DFT results

At the r2SCAN meta-GGA level, Ir3 Sr1 Te6 (P-31m) shows a net moment of 0.00 μB per atom.
At the HSE06 hybrid DFT level, Ba1 F2 S1 Sr1 (P3m1) shows a calculated least direct gap of 3.97 eV.